When NiV5 (Cmmm, orthorhombic) (at 1.5 gigapascals) is calculated with GGA-PBEsol, the volume is 12 Å3/atom. When H4La4S2SeTe (C2/m, monoclinic) (under biaxial strain of +1.5% in the (010) plane, other dimensions fixed) is calculated with r2SCAN meta-GGA, the strain energy Es is 4.721 meV atom⁻¹ and the avg. in-plane stress (+ = tension) is 2.463 GPa. We ran HSEsol on H6MnNa3 (R-3, rhombohedral) and found that its total magnetic moment per atom is 0.2 μB/atom. When Ba2NbO6Zr (Fm-3m, cubic) is calculated with HSE06 hybrid DFT, the average DOS within approximately ±0.2 eV of the Fermi level is 0.194 states/eV per atom. When Se6TaTiZr (P3m1, trigonal) (biaxially strained by -0.75% in the (0001) plane) is calculated with rVV10, the lowest ω_opt(Γ) (< 0 if imaginary) is 21.34 cm^-1. When Al3CuTi2 (Cmmm, orthorhombic) (lattice fixed to that of Ti2PtAl3) is calculated with r2SCAN meta-GGA, the electrical resistivity at 300 K is 19 μΩ cm. When NiTe2 (Pnnm) is calculated with r2SCAN+rVV10, the ΔEf is -0.2 eV/atom. As measured, NiTe2 (P-3m1) has a formation enthalpy of -0.304 eV/atom (298 K). When AgAl8Ti2 (P4/mmm, tetragonal) is calculated with SevenNet-0 (machine-learned potential), the K0 is 84 GPa. We ran MACE-MPA-0 (machine-learned potential) on LiPtIn2 (Fm-3m) and found that its volume is 18 Å3/atom. When indium monoantimonide (P4/nmm, tetragonal) (lattice fixed to that of InBi) is calculated with r2SCAN+D3(BJ) (remark: doubtful), the average DOS within approximately ±0.2 eV of the Fermi level is 0.302 states/eV per atom and the avg. Fermi velocity vF is 4.557 10⁵ m/s. We ran MACE-MPA-0 (machine-learned potential) on Co5Ir (C2/m, monoclinic) (remark: without LO-TO splitting) and found that its highest optical phonon frequency at Γ is 238 cm^-1. When GaInNi4Ti6 (I4/mmm, tetragonal) is calculated with HSE06 hybrid DFT, the average DOS within approximately ±0.4 eV of the Fermi level is 0.634 states/eV per atom. When BaMg2Cu2 (I4/mmm) is calculated with HSE12s, the K0 is 33 GPa. We ran PBEsol+SOC on Al3GeMn4 (P4/mmm, tetragonal) and found that its average DOS within approximately ±0.2 eV of the Fermi level is 0.896 states/eV per atom, its highest spin magnetic moment among all atomic sites is 1.845 μB and its highest atom-resolved orbital moment mL in absolute value is 0.048 μB. When MgCu2SnTe3Se (Cm) is calculated with HSE06 hybrid DFT, the volume is 29 Å3/atom. When AuNNb3 (Pm-3m, cubic) is calculated with MACE-MPA-0 (machine-learned potential), the K0 is 268 GPa.